crystal & case & method & remark & distance from the attacked Si to the molecule's O [Å] \\
\hline
a-SiC:H with 42 at.% H (modeled as Si$_{40}$C$_{44}$H$_{60}$) & reaction Si-H + CH3OH → Si-OCH3 + H2 of one molecule with one Si-H bond, at one 1.49 Å bond picked for a low transition state, with the attacked Si bonded to 1 H and 3 C, and the leaving H to 1 Si, in the product & r2SCAN+rVV10 & the glass is a bond-switching model & 1.65 \\